DFT results

## IrCo3 (space group P2/c)
r2SCAN meta-GGA results
mean atomic volume: 11.8 Å³/atom

## CsZn4Ga3Al2Te3Se9 (space group P1)
r2SCAN+rVV10 results
shear modulus G: 23 GPa
elastic modulus: 57 GPa

## Pd4LaBaGeSi3 (space group P21/m)
DFT (PBEsol) results
crystallographic density Dx: 7.42 g cm⁻³
DOS at EF: 0.42 per eV per atom

## BeMn15VNb15 (space group R3m), (10-14) surface, no spin
r2SCAN meta-GGA results
γ_surf: 2.86 J/m^2